Task: estimate the HSE06@PBE result for a free-standing 2D crystal of rhombohedral Sb₂S₃ (R3̄m, No. 166) (2L).
Answer: valence band maximum below the vacuum level 5.79 eV

Task: estimate the PBE result for a (001) film of TiSi2 (about 7 Å thick, with Sn for the outermost Si).
Answer: density of electronic states g(E) within roughly 0.2 eV on either side of the Fermi level 0.581 states/eV per atom

Task: estimate the PBE result for the (112̄0) rhombohedral CdHgS₂ surface (R3m, No. 160) (thickness t = 4.1 Å) (remark: doubtful: it includes the strain energy of another functional's geometry).
Answer: γ_surf 0.20 J/m2

Task: estimate the r2SCAN result for a free-standing 2D crystal of TaSnS₄.
Answer: lattice parameter along the a axis 3.566 Å, b 6.467 Å and z_max − z_min of the atomic positions 2.842 Å